First-principles data

tetragonal Li1 Na1 O1 [I4/mmm, tetragonal] | GGA-PBE | mean atomic volume: 15.6 Å³ per atom
Ta2NbCo9 [P-3m1] | SevenNet-l3i5 (machine-learned potential) | mean atomic volume: 12.1 Å³ per atom
rhombohedral Ge1 Si2 Sn1 [R3m, rhombohedral], +2.4% uniaxial strain parallel to [1-100] | rVV10 | mean atomic volume: 25.9 Å³ per atom
trigonal Mo2 S3 Te1 [P-3m1, trigonal], P3m1 chemical order, 5% hetero-pairs | LDA | mean atomic volume: 18.8 Å³ per atom